Computed values

Within GGA-PBEsol, Mn$_3$CoIr$_2$Ge$_6$ (Cmmm, No. 65) (remark: doubtful: the cell and its end members may not have kept one structure) is found to have an alloy formation enthalpy from the P6/mmm parent compounds MnCoGe$_2$ and MnIrGe$_2$ of -17.01 meV/atom.